DFT results

gaseous ZnEt2(OMe2), name: (dimethyl ether)diethylzinc / B2GP-PLYP-D3(BJ)//ωB97X-D3(BJ) (remark: not checked against measurements) / IE_v 8.02 eV / adiabatic ionisation energy 7.26 eV
gaseous InMe2(OSiH3), name: dimethyl(siloxo)indium / B2GP-PLYP-D3(BJ)//ωB97X-D3(BJ) (remark: not checked against measurements) / IE_v 9.59 eV / adiabatic ionisation energy 8.70 eV / adiabatic electron affinity 0.72 eV / vertical electron detachment energy of the anion 1.68 eV
gaseous Ga(allyl)Me, name: (allyl)(methyl)gallium / ωB97M-V//ωB97X-D3(BJ) (remark: not checked against measurements) / IE_v 6.89 eV / adiabatic ionisation energy 5.89 eV / EA_vert 0.85 eV / adiabatic electron affinity 1.31 eV / vertical electron detachment energy of the anion 1.63 eV
gaseous WO(OMe)2, name: dimethoxooxotungsten / B2GP-PLYP-D3(BJ)//ωB97X-D3(BJ) (remark: not checked against measurements) / IE_v 7.29 eV / adiabatic ionisation energy 7.14 eV / adiabatic electron affinity 0.39 eV / vertical electron detachment energy of the anion 1.12 eV
gaseous Si(tBu)F3, name: (tert-butyl)trifluorosilane / B2GP-PLYP-D3(BJ)//ωB97X-D3(BJ) (remark: not checked against measurements) / IE_v 10.95 eV / adiabatic ionisation energy 9.88 eV
gaseous Hdmpd, name: 2,4-dimethyl-1,3-pentadiene / CCSD(T)//ωB97X-D3(BJ) / IE_v 8.62 eV / adiabatic ionisation energy 8.10 eV
gaseous IO2, name: iodine dioxide / PBE0-D3(BJ)//ωB97X-D3(BJ) (remark: not checked against measurements) / IE_v 10.02 eV / adiabatic ionisation energy 10.01 eV / EA_vert 2.26 eV / adiabatic electron affinity 2.46 eV / vertical electron detachment energy of the anion 2.51 eV
gaseous Zn(dmae)2, name: bis(2-dimethylaminoethoxo)zinc / PBE0-D3(BJ)//ωB97X-D3(BJ) (remark: not checked against measurements) / IE_v 7.62 eV / AIE (cation rearranges) 7.17 eV